Computed values

Au$_3$Ge$_2$Sb$_2$ [P$\bar{1}$] by DFT-r2SCAN → number of electrons in occupied 5s states per Sb atom 1.8, antimony 5s band centre (filled states only, Fermi level at zero) -9.21 eV, number of electrons in occupied 5p states per Sb atom 3.3, antimony 5p band centre (filled states only, Fermi level at zero) -3.29 eV
Ba4Mg3Zn [Pmm2] by DFT-r2SCAN → number of electrons in occupied 5p states per Ba atom 6.0, barium 5p band centre (filled states only, Fermi level at zero) -14.51 eV, number of electrons in occupied 3d states per Zn atom 10, zinc 3d band centre (filled states only, Fermi level at zero) -7.21 eV
BaPd$_8$P$_4$ [I4/m] by DFT-r2SCAN → number of electrons in occupied 5p states per Ba atom 6.0, barium 5p band centre (filled states only, Fermi level at zero) -13.95 eV, number of electrons in occupied 4d states per Pd atom 9.2, palladium 4d band centre (filled states only, Fermi level at zero) -3.66 eV, number of electrons in occupied 3p states per P atom 3.6, phosphorus 3p band centre (filled states only, Fermi level at zero) -4.67 eV
Mg$_3$Ir$_4$Al [P4/mmm] by DFT-r2SCAN → number of electrons in occupied 5d states per Ir atom 8.4, iridium 5d band centre (filled states only, Fermi level at zero) -2.24 eV, number of electrons in occupied 3p states per Al atom 2.3, aluminum 3p band centre (filled states only, Fermi level at zero) -4.26 eV
LaSeF [Pnma] by r²SCAN+rVV10 → number of electrons in occupied 2p states per F atom 5.5, DOS-weighted average of E − E$_{VBM}$ over occupied F 2p states -5.00 eV
In2S3 [P21/m] by DFT-r2SCAN → number of electrons in occupied 5s states per In atom 0.9, DOS-weighted average of E − E$_{VBM}$ over occupied In 5s states -5.68 eV, number of electrons in occupied 5p states per In atom 1.5, number of electrons in occupied 3p states per S atom 4.6, DOS-weighted average of E − E$_{VBM}$ over occupied S 3p states -1.97 eV
LaCu$_2$Si [P6$_3$/mmc] by DFT-r2SCAN → number of electrons in occupied 3p states per Si atom 3.4, silicon 3p band centre (filled states only, Fermi level at zero) -3.23 eV
Ho3Ni6Ga2 [Im-3m] by DFT-r2SCAN → number of electrons in occupied 5d states per Ho atom 2.3, holmium 5d band centre (filled states only, Fermi level at zero) -2.52 eV, number of electrons in occupied 3d states per Ni atom 8.9, nickel 3d band centre (filled states only, Fermi level at zero) -2.03 eV, number of electrons in occupied 4s states per Ga atom 1.2, gallium 4s band centre (filled states only, Fermi level at zero) -7.39 eV
Ca$_2$GaTcO$_6$ [P2$_1$/c] by DFT-r2SCAN → number of electrons in occupied 4s states per Ga atom 0.5, gallium 4s band centre (filled states only, Fermi level at zero) -7.64 eV, number of electrons in occupied 4p states per Ga atom 0.7, gallium 4p band centre (filled states only, Fermi level at zero) -5.46 eV, number of electrons in occupied 4d states per Tc atom 4.6, technetium 4d band centre (filled states only, Fermi level at zero) -4.44 eV
Tl$_2$CuCoF$_6$ [I4/mmm] by r²SCAN+U → number of electrons in occupied 6s states per Tl atom 1.9, DOS-weighted average of E − E$_{VBM}$ over occupied Tl 6s states -2.69 eV, number of electrons in occupied 6p states per Tl atom 0.5, DOS-weighted average of E − E$_{VBM}$ over occupied Tl 6p states -4.37 eV, number of electrons in occupied 3d states per Cu atom 9.2, DOS-weighted average of E − E$_{VBM}$ over occupied Cu 3d states -2.43 eV
ordered CaNi$_2$Sn$_{0.5}$Si$_{0.5}$ [P$\bar{3}$m1] by DFT-r2SCAN → number of electrons in occupied 3d states per Ni atom 9.0, nickel 3d band centre (filled states only, Fermi level at zero) -1.80 eV, number of electrons in occupied 5s states per Sn atom 1.5, tin 5s band centre (filled states only, Fermi level at zero) -8.42 eV, number of electrons in occupied 5p states per Sn atom 3.5, tin 5p band centre (filled states only, Fermi level at zero) -3.37 eV
AgInSiS4 [I-4] by DFT-r2SCAN → number of electrons in occupied 3p states per S atom 4.7, DOS-weighted average of E − E$_{VBM}$ over occupied S 3p states -2.63 eV
Rb2KYbF6 [P21/c] by DFT-r2SCAN → number of electrons in occupied 4p states per Rb atom 5.9, DOS-weighted average of E − E$_{VBM}$ over occupied Rb 4p states -8.96 eV, number of electrons in occupied 3p states per K atom 6.0, DOS-weighted average of E − E$_{VBM}$ over occupied K 3p states -11.15 eV, number of electrons in occupied 5d states per Yb atom 1.0, DOS-weighted average of E − E$_{VBM}$ over occupied Yb 5d states -3.39 eV
La$_2$Co$_2$Al [C2/c] by DFT-r2SCAN → number of electrons in occupied 3p states per Al atom 2.2, aluminum 3p band centre (filled states only, Fermi level at zero) -2.07 eV
La2Cu4AgGa3 [P-4m2] by DFT-r2SCAN → number of electrons in occupied 5d states per La atom 2.2, lanthanum 5d band centre (filled states only, Fermi level at zero) -2.32 eV, number of electrons in occupied 4f states per La atom 0.2, lanthanum 4f band centre (filled states only, Fermi level at zero) -1.69 eV, number of electrons in occupied 3d states per Cu atom 9.7, copper 3d band centre (filled states only, Fermi level at zero) -3.10 eV
half-Heusler HfRuSb by DFT-r2SCAN → number of electrons in occupied 5d states per Hf atom 2.8, hafnium 5d band centre (filled states only, Fermi level at zero) -2.02 eV, number of electrons in occupied 4d states per Ru atom 7.6, ruthenium 4d band centre (filled states only, Fermi level at zero) -1.95 eV, number of electrons in occupied 5s states per Sb atom 1.5, antimony 5s band centre (filled states only, Fermi level at zero) -9.88 eV
Ra$_3$Pb(SO$_4$)$_4$ [Pm] by DFT-r2SCAN → number of electrons in occupied 6s states per Pb atom 2.0, DOS-weighted average of E − E$_{VBM}$ over occupied Pb 6s states -5.02 eV, number of electrons in occupied 6p states per Pb atom 0.7, DOS-weighted average of E − E$_{VBM}$ over occupied Pb 6p states -3.79 eV, number of electrons in occupied 3p states per S atom 1.2, DOS-weighted average of E − E$_{VBM}$ over occupied S 3p states -5.69 eV
Y$_5$Te$_5$Se$_2$ [C2/m] by r²SCAN+rVV10 → number of electrons in occupied 4d states per Y atom 1.9, number of electrons in occupied 5s states per Te atom 1.7, tellurium 5s band centre (filled states only, Fermi level at zero) -12.28 eV, number of electrons in occupied 5p states per Te atom 4.6, tellurium 5p band centre (filled states only, Fermi level at zero) -3.86 eV, number of electrons in occupied 4p states per Se atom 4.7
Mg$_3$AgIn$_4$ [C2/m] by DFT-r2SCAN → number of electrons in occupied 4d states per Ag atom 9.9, silver 4d band centre (filled states only, Fermi level at zero) -5.27 eV, number of electrons in occupied 5s states per In atom 1.4, indium 5s band centre (filled states only, Fermi level at zero) -5.18 eV, number of electrons in occupied 5p states per In atom 2.4, indium 5p band centre (filled states only, Fermi level at zero) -3.04 eV
trigonal YScCo2Ge2 [No. 164] by DFT-r2SCAN → number of electrons in occupied 4s states per Ge atom 1.4, germanium 4s band centre (filled states only, Fermi level at zero) -9.15 eV, number of electrons in occupied 4p states per Ge atom 3.3, germanium 4p band centre (filled states only, Fermi level at zero) -3.05 eV
CeCoC2 [Cc] by DFT-r2SCAN → number of electrons in occupied 2p states per C atom 3.1, carbon 2p band centre (filled states only, Fermi level at zero) -5.10 eV
ordered Mo$_3$Ge$_{0.75}$Si$_{0.25}$ [Pmmm] by DFT-r2SCAN → number of electrons in occupied 4d states per Mo atom 5.3, molybdenum 4d band centre (filled states only, Fermi level at zero) -3.11 eV, number of electrons in occupied 4s states per Ge atom 1.2, germanium 4s band centre (filled states only, Fermi level at zero) -10.41 eV, number of electrons in occupied 4p states per Ge atom 2.9, germanium 4p band centre (filled states only, Fermi level at zero) -4.52 eV
Ca3N2 [C2/m] by DFT-r2SCAN → number of electrons in occupied 2p states per N atom 4.9, DOS-weighted average of E − E$_{VBM}$ over occupied N 2p states -0.86 eV
Fe2(TeO3)3 [Pnma] by r²SCAN+U → number of electrons in occupied 3d states per Fe atom 5.6, DOS-weighted average of E − E$_{VBM}$ over occupied Fe 3d states -6.12 eV, number of electrons in occupied 5s states per Te atom 1.4, DOS-weighted average of E − E$_{VBM}$ over occupied Te 5s states -8.18 eV, number of electrons in occupied 5p states per Te atom 1.8, DOS-weighted average of E − E$_{VBM}$ over occupied Te 5p states -4.49 eV